Task: estimate the r2SCAN+rVV10 result for Y₄Sb₂AsS in P2/m, no. 10.
Answer: Fermi-level density of states g(EF) in the presence of SOC 0.24 per eV per atom

Q: What does r2SCAN+U+rVV10 shifted to the HSE06 gap give for Fe₃Cs₆Br₁₄ in P1, no. 1?
A: The refractive index n (λ → ∞) is 1.79, the electronic part of the relative permittivity (εel) is 3.22, the index of refraction at 589 nm is 1.92, the long-wavelength refractive-index anisotropy is 0.020, the double refraction for 589 nm light is 0.073 and the photon energy at which the direct absorption coefficient reaches 1 μm⁻¹ is 2.13 eV.